First-principles data

With RPBE at r²SCAN's lattice, we obtain for a pair made of N replacing C and a C-on-Si antisite defect in 4H-SiC (4H polytype, charge 0, Cs symmetry, local vibrational mode: the 3rd highest of 3, mostly of atoms other than the defect's C and N, in a phonon gap) (remark: its lab check passed, but had no case like this) a harmonic vibrational frequency of 701 1/cm. With RPBE//rev-vdW-DF2, we obtain for SiHCl2 adsorbed on Co/Si-terminated CoSi(100) precovered with 3.2 Me-amd per nm² (1.56 nm² cell, Me-amd: N,N'-dimethylacetamidinate) (remark: the same calculation in rev-vdW-DF2 missed its lab check on clean surfaces; the layer has a lower arrangement that the search missed) a formation energy taking HCl(g), SiH₄(g) and H₂(g) as reference states of -0.36 eV. Calculations on the reaction H(g) + NH2* → NH* + H2(g) (abstraction by a radical) at a surface C atom on otherwise H-terminated diamond (110) surface (a neighbouring C bears H, 1.07 nm² cell) with r²SCAN+rVV10 (remark: not checked against measurements) yield an adsorption energy of the reactant before it reacts (negative values mean binding) of -0.19 eV, a reaction energy ΔE, separated reactants → separated products of -0.55 eV, a ΔE_rxn from the separated reactants to the adsorbed products, prior to desorption of -0.61 eV and an E_des (product) of 0.06 eV. With ωB97M-V/SMD//B3LYP-D4, we obtain for Si-Cl bond cleavage in Si(SiH₃)₃-Cl (cluster model of halogen-etched Si) by aqueous OH⁻ (6 further explicit waters, etchant at 1 mol/L, direct path with no adduct) (remark: this method missed its lab check; rough, as its top isn't a saddle) an electronic part (gas phase) of the Gibbs activation barrier at 25 °C of -39.1 kJ/mol, a solvation part of ΔG_act (continuum model, T = 25 °C) of 14.8 kJ/mol, a ZPE part of the Gibbs barrier (25 °C) of 2.6 kJ/mol, a thermal enthalpy correction to ΔG‡ (excluding ZPE) at 25 °C of 2.6 kJ/mol and an entropy term (-TΔS) of the free energy barrier at 25 °C of 47.6 kJ/mol. Calculations on an O atom (bonded to 4 In at 2.07 to 2.36 Å) in amorphous In-Ga oxide (In:Ga = 3:1) (defect-free, quenched sample 5) with HSE06 on r²SCAN geometries (remark: such values missed their lab check; a learned potential made the glass) yield a ¹⁷O quadrupolar coupling constant C_Q of 2.37 MHz. Calculations on a dangling bond on a Ga atom back-bonded to two As and one O, near the interface between Al₂O₃ and In₀.₅Ga₀.₅As(001) terminated by cations (0.5 Å into the In0.5Ga0.5As from interface 2, the lower cation-terminated (001) face of In0.5Ga0.5As against Al2O3, total charge 0, reaction: Ga-Cl + H2O → Ga-OH + HCl) with RPBE (remark: one path at one site in one model; not checked against measurements) yield a ΔE_IS relative to a lone neutral passivated DB and H₂O gas of 1.11 eV, an E_TS − [E(neutral passivated site) + E(H₂O, gas)] of 2.87 eV and a final-state energy relative to the isolated neutral passivated site and gas-phase H₂O of 2.84 eV. With DD-RSH-CAM, we obtain for Cu on Ga's site in Ga7AlAs8 (F-43m) (an ordered alloy, on the 4a site with 4 As neighbours at a mean 2.46 Å) (remark: may be too deep; this method missed its lab check on levels) a ZPL for capture of a valence-band hole (initial charge state -2) of 0.96 eV, a Franck-Condon shift d_FC for capture of a hole by a center of charge -2 of 0.17 eV, an average phonon energy for hole capture in charge state -2 of 23 meV, a Huang–Rhys factor (lower bound) for hole capture in the -2 charge state of 7.6, a classical nonradiative hole-trapping barrier (defect charge -2 before capture) of 0.90 eV and a vertical emission energy for radiative hole capture by the -2 state of 0.79 eV. With r²SCAN+rVV10, we obtain for the reaction O-H* + Si2Cl6 → O-SiCl3* + SiHCl3 (first ligand exchange; SiCl3 = trichlorosilyl) on amorphous SiO₂ with 4.1 × 10¹⁴ OH groups/cm² (1.45 nm² cell) (remark: one patch of a glass that a learned potential made) a Hirshfeld partial charge of the reacting H at the TS of 0.10 e, an E_HOMO − E_vac of the slab after the reaction step with any gaseous product removed of -8.36 eV, an energy of the slab's lowest unoccupied state relative to the vacuum level after reaction and removal of any gas-phase product of -2.12 eV and an outward dipole moment change Δμ per cell after the reaction step, relative to the surface before it, excluding any gas-phase product of -0.15 e Å. With rev-vdW-DF2, we obtain for the band of the antisymmetric Hf-O stretch of O bonded to two Hf (one mode per cell) at the reacting site after the step O-H* + Hf(OMe)4 → O-Hf(OMe)3* + MeOH on (1̄11) facet of monoclinic HfO₂ hydroxylated to 2.3 terminal and 2.3 bridging OH sites per nm² (1.3 nm² cell) (remark: not checked against measurements; the product may have lower forms) an absolute IR intensity A per cell (E-field perpendicular to the surface) of 90 km/mol. With DD-PBE0 on HSE06 geometries, we obtain for a pair made of Y replacing Zr and Al replacing Si in zircon-type ZrSiO₄ (charge -1, spin 1/2, about Cs symmetry, nucleus: Si with 4 O at 1.62 to 1.63 Å, 3.51 Å from the atom with the most spin, mean of 2 alike) an integrated spin magnetization in the atom's Voronoi volume of 0.000 electrons. With r2SCAN, we obtain for a Ga atom (bonded to 5 O at 1.87 to 2.03 Å) in amorphous Ga-Zn oxide (Ga:Zn = 2:1) (defect-free, quenched sample 8) (remark: such values missed their lab check; a learned potential made the glass) a NQCC C_Q for Ga-71 of -9.7 MHz and an electric field gradient asymmetry parameter of 0.66. With r²SCAN+rVV10, we obtain for the reaction PH3(g) + Cl* → PH2* + HCl(g) (exchange with a surface group; the molecule's H atom bonds to the surface group's Cl atom, and the rest of the molecule stays on the surface) at a surface Ga atom at the trench's edge on otherwise clean GaAs(001)-β2(2×4) (a neighbouring As bears H, 2.55 nm² cell) a TS distance between the H and Cl atoms that become bonded of 1.52 Å, a TS bond length of the P–H bond that is cleaved of 1.86 Å, a TS bond length of the Ga–Cl bond that is cleaved of 2.41 Å and a lower bound on the TS imaginary frequency of 640 1/cm.